Simulation summary

Within r2SCAN+SOC, triclinic FrAgSnCl₅F [No. 1] is found to have a mixing enthalpy with respect to P312 FrAgSnF₆ and P312 FrAgSnCl₆ of -18.64 meV per atom.